Q: What does GGA-PBEsol give for HfZrMo4O16 [C2] (at 10 GPa)?
A: The calculated bandgap energy is 2.86 eV.

Task: estimate the r²SCAN result for W3Mo2 [No. 69] (ε_[001] = -1.5%, uniaxial).
Answer: calculated bandgap energy 0.00 eV

Q: What does LDA give for In3Ga4AlAs8 [No. 6] (biaxially strained by +2% in the (010) plane, cell otherwise fixed)?
A: The calculated bandgap energy is 0.00 eV.

Task: estimate the GGA-PBEsol result for MnFe3Ni12 [No. 123] (ε_[110] = +1%, uniaxial).
Answer: calculated bandgap energy 0.00 eV

Q: What does PBEsol+DMFT give for NbW2Al [No. 123] (P4/mmm atomic arrangement with 33% mixed pairs)?
A: The calculated bandgap energy is 0.00 eV.

Task: estimate the HSE06+D3(BJ) result for Pt2PdSe6 [No. 162] (P-31m atomic arrangement with 33% mixed pairs).
Answer: calculated bandgap energy 0.00 eV

Task: estimate the HSE06+D3 result for TeAsBr [No. 11].
Answer: calculated bandgap energy 1.07 eV

Task: estimate the HSE06 result for BaAgAsO4 [No. 112] (constrained to the BaAgPO4 lattice).
Answer: calculated bandgap energy 3.60 eV

Task: estimate the PBEsol+DMFT result for Ti4Si2CN [P-3m1].
Answer: calculated bandgap energy 0.00 eV

Q: What does WC give for Y6ScGaN8 [No. 10]?
A: The calculated bandgap energy is 0.28 eV.

Q: What does GW (G₀W₀@r²SCAN) give for In7P3As3Sb [Imm2] (+1.12% shear strain between [100] and [001])?
A: The calculated bandgap energy is 0.48 eV.

Q: What does HSE06 give for TaCo5Al4 [P4/mmm]?
A: The calculated bandgap energy is 0.00 eV.